Simulation summary

compound & case & theory & remark & C_Q(¹⁷O) [MHz] \\
\hline
amorphous InGaZnO4 of low density (5.24 g/cm³) & O atom (bonded to 2 In and 1 Ga at 1.86 to 2.16 Å), defect-free, quenched sample 6 & LAK on r2SCAN geometries & such values missed their lab check; a learned potential made the glass & 3.91 \\